Simulation summary

Within HSE, Cs3Ta2NbO9 (Cmmm) is found to have a volume of 13.8 Å³/atom.
PdSc2Zn (#123) was studied in HSE, where its volume equals 18.4 Å³/atom.
Al4GaInN3P3 (#8) (uniaxially strained by -3% along [100]) was studied in GGA-PBEsol, where its volume equals 15.5 Å³/atom.
Rb2AuCuSe2 (C2/m) (-2% uniaxial strain along [001]) was studied in GGA-PBEsol, where its volume equals 33.2 Å³/atom.